Simulation summary

GeSi3 in P-4m2, Ta on Ge's site, an ordered alloy
functional: DD-RSH-CAM
remark: this method missed its lab check on levels
ZPL energy for electron capture by the +1 charge state: 0.60 eV
reorganization energy for electron capture by the q = +1 defect: 0.29 eV
average phonon energy ⟨ħω⟩ for electron trapping at a defect of charge +1: 15 meV
classical activation energy for non-radiative electron capture by a centre of charge +1: 0.09 eV
PL peak position for radiative electron capture by the +1 charge state: 0.31 eV
full width at half maximum of the emission band at room temperature for electron capture at charge +1: 0.29 eV

GaAl7N8 in Cm, Ru on Ga's site, an ordered alloy
functional: r²SCAN with HSE06 band edges
0–0 transition energy for hole capture starting from charge state 0: 2.91 eV
Franck–Condon shift for hole capture at charge 0: 0.72 eV
average phonon energy ⟨ħω⟩ for hole trapping at a defect of charge 0: 78 meV
Huang–Rhys factor S (lower bound, hole capture, q = 0): 9.3
classical hole capture barrier (q = 0): 1.65 eV
free-to-bound emission linewidth at room temperature (hole capture in charge state 0): 0.59 eV

corundum-type gallium oxide, Na substitutional on Ga
functional: DD-RSH-CAM
ZPL energy for electron capture by the -1 charge state: 3.60 eV
reorganization energy for electron capture by the q = -1 defect: 1.40 eV
average phonon energy ⟨ħω⟩ for electron trapping at a defect of charge -1: 61 meV
lower bound on the Huang–Rhys factor S for electron capture in charge state -1: 22.9
classical activation energy for non-radiative electron capture by a centre of charge -1: 0.86 eV
PL peak position for radiative electron capture by the -1 charge state: 2.20 eV

wurtzite zinc oxide in P63mc, #186, Sb substitutional on Zn
functional: r²SCAN with HSE06 band edges
0–0 transition energy for hole capture starting from charge state +1: 1.32 eV
Franck–Condon shift for hole capture at charge +1: 0.64 eV
average phonon energy ⟨ħω⟩ for hole trapping at a defect of charge +1: 54 meV
Huang–Rhys factor S (lower bound, hole capture, q = +1): 11.9
classical hole capture barrier (q = +1): 0.18 eV
free-to-bound emission linewidth at room temperature (hole capture in charge state +1): 0.50 eV

cubic magnesium oxide (MgO) in Fm-3m, #225, Pt substitutional on Mg
functional: DD-RSH-CAM
0–0 transition energy for hole capture starting from charge state 0: 4.36 eV
Franck–Condon shift for hole capture at charge 0: 1.78 eV
average phonon energy ⟨ħω⟩ for hole trapping at a defect of charge 0: 68 meV
Huang–Rhys factor S (lower bound, hole capture, q = 0): 26.1
classical hole capture barrier (q = 0): 0.93 eV
PL peak position for radiative hole capture by the 0 charge state: 2.57 eV

monoclinic ordered Sc0.125Al0.875N in Cm, #8, Cr substitutional on Al, ordered-alloy cell, site 2a, N coordination number 4, mean interatomic distance to these N atoms 1.91 Å
functional: HSE
remark: this method missed its lab check on levels
ZPL energy for electron capture by the +1 charge state: 2.96 eV
reorganization energy for electron capture by the q = +1 defect: 0.87 eV
average phonon energy ⟨ħω⟩ for electron trapping at a defect of charge +1: 90 meV
lower bound on the Huang–Rhys factor S for electron capture in charge state +1: 9.7
classical activation energy for non-radiative electron capture by a centre of charge +1: 1.26 eV
PL peak position for radiative electron capture by the +1 charge state: 2.09 eV

zeta-niobium pentoxide, interstitial Cl
functional: r²SCAN with HSE06 band edges
remark: a lower state may be missing
0–0 transition energy for hole capture starting from charge state -1: 2.25 eV
Franck–Condon shift for hole capture at charge -1: 1.15 eV
average phonon energy ⟨ħω⟩ for hole trapping at a defect of charge -1: 34 meV
classical hole capture barrier (q = -1): 0.26 eV
free-to-bound emission linewidth at room temperature (hole capture in charge state -1): 0.61 eV

hexagonal lanthanum oxide, Zn substitutional on La
functional: r²SCAN with HSE06 band edges
remark: this method missed its lab check on levels
ZPL energy for electron capture by the 0 charge state: 4.51 eV
reorganization energy for electron capture by the q = 0 defect: 1.70 eV
average phonon energy ⟨ħω⟩ for electron trapping at a defect of charge 0: 42 meV
lower bound on the Huang–Rhys factor S for electron capture in charge state 0: 40.6
classical activation energy for non-radiative electron capture by a centre of charge 0: 1.16 eV
full width at half maximum of the emission band at room temperature for electron capture at charge 0: 0.77 eV